DFT (LDA) predicts that RaSnO$_{3}$ (space group Pm$\bar{3}$m) has a VRH Poisson's ratio of 0.241, a polycrystalline longitudinal elastic wave velocity v$_{l}$ of 5.697 km/s, a transverse elastic wave velocity in the polycrystal of 3.328 km/s and a θ$_{D}$ from elastic constants of 453.6 K.
PBE0 gives InB$_{2}$N$_{2}$P (space group I$\bar{4}$m2) a calculated E$_{g}$^dir of 1.715 eV.
RPA@r2SCAN gives ZrPtCuSn (space group F-43m) a ΔH$_{f}$ of -0.62 eV/atom.
PBEsol+D3 gives Cu$_{2}$SiS$_{3}$ (space group Imm2) ((010) in-plane biaxial strain of -1.5%) a mean atomic volume of 16.6 Å³ per atom.
PET-OMAD-S+D3(BJ) (machine-learned potential) gives SrCaBi$_{4}$O$_{8}$ (space group Cm) ((100) in-plane biaxial strain of +2.4%) a mean atomic volume of 16.5 Å³ per atom.
HSE06+D3(BJ) predicts that TiSnTaSe6 (space group P3m1) (+2% biaxial strain in the (10-10) plane, other dimensions held) has a calculated band gap E$_{g}$ of 0.00 eV.
DFT-PBEsol predicts that Co$_{2}$Cu$_{5}$Ni (space group P2/m) has an energy relative to the composition-weighted average of CoNi$_{3}$ and CoCu$_{3}$ in their R$\bar{3}$m forms of 19.08 meV/atom, a VRH Poisson's ratio of 0.322, a polycrystalline longitudinal elastic wave velocity v$_{l}$ of 5.589 km/s, a transverse elastic wave velocity in the polycrystal of 2.861 km/s and a θ$_{D}$ from elastic constants of 429.9 K.
DFT (r2SCAN) predicts that orthorhombic WB (uniaxial strain ∥ [010]: +2.4%) (remark: without LO-TO splitting) has a top zone-centre optical mode of 704 cm^-1.
GFN1-xTB (tight binding) gives Al4InP4Sb (space group I-4) an isotropic shear modulus μ (Hill approximation) of 29.86 GPa, a Young's modulus E in the Hill approximation of 78.81 GPa, a second-order elastic constant C$_{11}$ of 105.1 GPa, a second-order elastic constant C$_{12}$ of 52.22 GPa, a second-order elastic constant C$_{13}$ of 59.87 GPa and a second-order elastic constant C$_{33}$ of 101.7 GPa.
PET-MAD-S 1.6+D3(BJ) (machine-learned potential) gives GaAlN2 (space group P4/mmm) a mean atomic volume of 8.7 Å³ per atom.
DFT (r2SCAN) predicts that ordered Ba$_{0.875}$Sr$_{0.125}$Si$_{2}$ (space group Pm) (remark: doubtful) has a low-frequency dielectric constant of 17.4.
DFT (r2SCAN) predicts that Ir$_{2}$RhZn (space group I$\bar{4}$m2) has a crystallographic density D$_{x}$ of 16.59 g/cm^3, a nearest-neighbor distance averaged over all atoms of 2.687 Å, a lattice parameter a of 3.830 Å, a c-axis lattice parameter of 7.542 Å and a mean distance d$_{avg}$ of the 12 nearest atoms from the Zn site of 2.694 Å.